Computed values

Sc4As3Te [Cmmm], lutetium incorporated on the scandium sublattice (LuSc) (next to 5 As and 1 Te), 1 in 16 by DFT (PBEsol) => energy of substitution -0.1 eV
triclinic copper(II) tungstate, bismuth incorporated on the tungsten sublattice (BiW), 1 in 4 by HSE06 hybrid DFT (remark: not the ground state) => energy of substitution 8.2 eV
AuCu3 [I4/mmm], Li substituting for Cu (site 1 of 2), 1 in 24 by r2SCAN meta-GGA => energy of substitution -0.6 eV
pyrochlore lanthanum stannate, germanium incorporated on the oxygen sublattice (GeO) (next to 2 Sn), 1 in 28 by SCAN+rVV10 (remark: doubtful: it includes the strain energy of another functional's geometry) => energy of substitution 9.4 eV
ZrSiO4 [I41/amd], Ni substituting for Zr, 1 in 6 by r2SCAN meta-GGA => energy of substitution 13.0 eV
MgZnS2 [P-4m2], bromine incorporated on the sulfur sublattice (BrS), under +1.5% of biaxial strain in the (001) plane, 1 in 16 by SevenNet-l3i5 (machine-learned potential) => energy of substitution 0.5 eV
CuZn15 [P-6m2], Ga substituting for Zn (site 1 of 5), 1 in 45 by PET-OMat-S (machine-learned potential) => energy of substitution 0.3 eV
In2GaBAs4 [Pmm2], nitrogen incorporated on the arsenic sublattice (NAs) (next to 2 B), 1 in 16 by vdW-DF2 (remark: doubtful: it includes the strain energy of another functional's geometry) => energy of substitution -1.4 eV
SrIrZnSn [R3m], indium incorporated on the tin sublattice (InSn), 1 in 8 by HSE06 hybrid DFT => energy of substitution 0.5 eV
D03 Cu3Al, ruthenium incorporated on the aluminum sublattice (RuAl), 1 in 8 by AM05 (remark: doubtful: it includes the strain energy of another functional's geometry) => energy of substitution 2.0 eV
IrPt2 [P-3m1], Fe substituting for Ir, 1 in 9 by SevenNet-l3i5 (machine-learned potential) => energy of substitution 0.3 eV
ZrRhAl2 [P4/mmm], indium incorporated on the aluminum sublattice (InAl), 1 in 16 by PET-OMAD-S (machine-learned potential) => energy of substitution 1.0 eV
Ge2As2Te5 [P-3m1], Nb substituting for As, 1 in 8 by rev-vdW-DF2 => energy of substitution -0.2 eV
ZrTaN3 [Pnma], ruthenium incorporated on the tantalum sublattice (RuTa), 1 in 8 by HSE06 hybrid DFT => energy of substitution 5.5 eV
Y6FeIn2 [P-62m], Al substituting for In, 1 in 6 by r2SCAN meta-GGA => energy of substitution 0.6 eV
zinc(II) oxalate [P2_1/c], gallium incorporated on the zinc sublattice (GaZn), 1 in 6 by DFT-LDA (remark: doubtful: it includes the strain energy of another functional's geometry) => energy of substitution 0.8 eV
TaNb4Si3 [C2/c], Ga substituting for Si (next to 8 Nb and 2 Si), 1 in 12 by PET-MAD-S 1.6 (machine-learned potential) => energy of substitution 0.7 eV
Hf5S4Se4Te2 [Cm], bismuth incorporated on the selenium sublattice (BiSe) (site 3 of 4), 1 in 8 by rVV10 => energy of substitution 2.7 eV
KCu2NbSe4 [Pm], Sb substituting for Se (next to 1 Cu and 1 Nb), 1 in 16 by HSE06 hybrid DFT => energy of substitution 2.5 eV
Ba2CuZnO4 [P4/mmm], gallium incorporated on the zinc sublattice (GaZn), 1 in 4 by optPBE-vdW (remark: doubtful: it includes the strain energy of another functional's geometry) => energy of substitution 0.5 eV
RbF2 [I4/mmm], oxygen incorporated on the fluorine sublattice (OF), 1 in 16 by SevenNet-0 (machine-learned potential) => energy of substitution 1.7 eV
SnGe5Si2 [I-4], antimony incorporated on the tin sublattice (SbSn), 1 in 5 by HSE06 hybrid DFT (remark: doubtful: it includes the strain energy of another functional's geometry) => energy of substitution 0.9 eV
Ag2HgSnS3Se [Cm], phosphorus incorporated on the sulfur sublattice (PS) (site 1 of 2), 1 in 12 by r2SCAN meta-GGA => energy of substitution 1.3 eV
Ti5Ge3N [P6_3/mcm], carbon incorporated on the nitrogen sublattice (CN), 1 in 4 by SevenNet-l3i5 (machine-learned potential) => energy of substitution 1.8 eV